Computed values

Q: What does DFT-r2SCAN give for GaN in P63/mmc?
A: The calculated VBM–CBM gap is 1.84 eV.
Experimentally, GaN (2H, P63mc) has a band gap of 3.4 eV.